Calculated properties

| Compound | Space group | Case | Functional | Remark | Result |
|---|---|---|---|---|---|
| α-alumina | R-3c | H interstitial neighboring a substitutional Cl impurity at the O site (H_i–Cl_O), charge +2, atom: Cl with 3 Al at 2.13 to 2.23 Å and 6 O at 2.64 to 2.71 Å, part of the defect | HSE06 ΔSCF on r2SCAN geometries | such values missed their lab check, which had only other elements | Cl 2p XPS chemical shift vs. Cl on the O site (q = +1) -0.56 eV |
| β-gallium oxide | - | substitutional N impurity at the O site neighboring a substitutional Cl impurity at the O site (N_O–Cl_O), charge 0, on the O site with 3 Ga at 1.84 to 1.94 Å and the O site with 4 Ga at 1.87 to 2.07 Å, atom: Cl with 3 Ga at 2.23 to 2.44 Å and 2 O at 2.82 Å, part of the defect | HSE06 ΔSCF on r2SCAN geometries | such values missed their lab check, which had only other elements | Cl 2p XPS chemical shift vs. Cl on the O site (q = +1) -0.63 eV |
| 4H-SiC | P63mc | Cl on C's site next to interstitial H, 4H polytype, charge +2, on the C site with 4 Si at 1.89 Å, atom: Cl with 4 Si at 2.25 to 2.49 Å, part of the defect | r2SCAN ΔSCF | such values missed their lab check, which had only other elements | Cl 2p XPS chemical shift vs. Cl on the C site (q = +3) -0.67 eV; initial-state component of the Cl 2p XPS chemical shift, referenced to chlorine substituting for carbon in the +3 charge state -0.71 eV; core-hole screening contribution to the Cl 2p binding-energy shift with respect to substitutional Cl_C with charge +3 0.04 eV |
| silicon | - | Cl interstitial neighboring a C substitutional (Cl_i–C_Si), charge +1, atom: Cl with 3 Si at 2.13 to 2.76 Å, part of the defect | HSE06 ΔSCF on r2SCAN geometries | such values missed their lab check, which had only other elements; one k-point can split like atoms by about 0.3 eV | Cl 2p XPS chemical shift vs. interstitial Cl (q = +1) 0.07 eV |
| monoclinic zirconia | - | substitutional Cl impurity at the O site neighboring a substitutional C impurity at the O site (Cl_O–C_O), charge -1, on the O site with 4 Zr at 2.15 to 2.27 Å and the O site with 3 Zr at 2.05 to 2.16 Å, atom: Cl with 4 Zr at 2.43 to 2.93 Å, 7 O at 2.60 to 3.05 Å and 1 C at 2.82 Å, part of the defect | HSE06 ΔSCF on r2SCAN geometries | such values missed their lab check, which had only other elements | Cl 2p XPS chemical shift vs. Cl on the O site (q = +1) -0.72 eV |